DFT results

We ran PET-MAD-S 1.6 (machine-learned potential) on W4TaZrNb2Si4 (space group Amm2) and found that its cell volume per atom is 15.4 Å^3/atom.

We ran PBEsol on Ni3In2Te2 (space group C2/m) (+0.5% biaxial strain in the (100) plane) and found that its cell volume per atom is 18.9 Å^3/atom.

We ran PET-OMat-S (machine-learned potential) on Ga2B2As3Sb (space group P3m1) and found that its elastic constant C44 is 25.29 GPa, its ν_VRH is 0.317, its theoretical Vickers hardness (H_v, empirical model) is 4.564 GPa, its speed of sound (longitudinal, polycrystalline) is 4.595 km/s, its isotropic aggregate V_S is 2.377 km/s and its Debye temperature from elastic wave velocities is 293.3 K.

When Ti2NbSiC4 (space group P3m1) is calculated with N12, the electronic density of states near the Fermi level (within about 0.2 eV) is 0.435 states/eV per atom.

When SnReS2Se2 (space group P-3m1) is calculated with LDA+SOC, the electronic density of states near the Fermi level (within about 0.2 eV) is 0.713 states/eV per atom and the largest local magnetic moment (spin contribution) is 0.050 μB.

When Si13C (space group Imm2) (at 20 GPa) is calculated with MACE-MPA-0 (machine-learned potential) (remark: doubtful: it relaxed to a cell whose proportions differ from the given one's by over 8%), the cell volume per atom is 15.8 Å^3/atom.

When C8H6S2 (space group P21/c) (-1.5% uniaxial strain along [001]) is calculated with HSE06+D3, the d_max from H to its first coordination shell is 1.082 Å and the mean transverse strain ε_trans is 0.653 %.

When MnTaMoIr (space group F-43m) is calculated with MS-B86bl (remark: doubtful), the cell volume per atom is 15.1 Å^3/atom.

We ran rVV10+SOC on NpO2F2 (space group R-3m) (+1% uniaxial strain along [11-20]) and found that its total magnetic moment per atom is 0.15 μB per atom.

We ran rVV10 on PdS2Br6 (space group P-1) (on the lattice of PdSe2Br6) and found that its Hill-averaged shear modulus G_H is 4.55 GPa, its VRH Young's modulus is 11.95 GPa and its ν_VRH is 0.314.

We ran PET-OMat-S+D3(BJ) (machine-learned potential) on HfSn2PtSe8 (space group P2/m) and found that its min. optical phonon freq. at Γ (imag. as negative) is -37.59 1/cm.

When ScGaIn4N6 (space group Pmm2) is calculated with PBEsol, the electron effective mass m* is 0.11 m0.

When CoLa (space group P6_3/mmc) is calculated with r²SCAN, the calculated E_g is 0.00 eV.

We ran rigid-ion Morse (force field) on Zn7MgO8 (space group Cm) (+1.6% biaxial strain in the (100) plane, other dimensions held) and found that its strain energy per atom is 5.913 meV/atom and its average in-plane stress (tensile positive) is 4.869 GPa.

We ran PBEsol on chalcopyrite CdSiAs2 (space group I-42d) and found that its cell volume per atom is 23.7 Å^3/atom.

We ran PET-OMAD-S (machine-learned potential) on Al3Ti5 (space group Cmmm) and found that its bulk modulus K is 104 GPa.

When Ge6H14O5 (space group C2) (at 3 GPa) is calculated with HLE16 (remark: doubtful), the m_h* (harmonic average over directions) is 2.423 m0.

When Pd5Ni7Ti2Sc2 (space group I-42m) (+3% biaxial strain in the (001) plane) is calculated with MACE-MPA-0 (machine-learned potential), the cell volume per atom is 14.2 Å^3/atom.

When LaCrCl2F4 (space group I4/mmm) (-1% biaxial strain in the (001) plane) is calculated with HSE06, the largest local magnetic moment (spin contribution) is 2.557 μB.

When CBr3F3Si (space group C2/m) (on the lattice of CCl3F3Si) is calculated with HSE06+D3, the electron effective mass m* is 1.31 m0.

We ran PBEsol on CaO6I2 (space group C2/c) and found that its electron effective mass m* is 0.79 m0.

We ran LDA on sudovikovite (PtSe2) (+1.5% biaxial strain in the (0001) plane) and found that its min. optical phonon freq. at Γ (imag. as negative) is 160.8 1/cm.

When Al8Pt2Rh3Ir3 (space group C2/m) is calculated with r2SCAN+SOC (remark: doubtful: it includes the strain energy of another functional's geometry), the relative energy taking the Fmm2 atomic ordering with 57% unlike-species pairs as zero is -5.415 meV/atom.

When Ga3NiMg2 (space group R-3m) is calculated with BEEF-vdW, the electronic density of states near the Fermi level (within about 0.4 eV) is 0.352 states/eV per atom.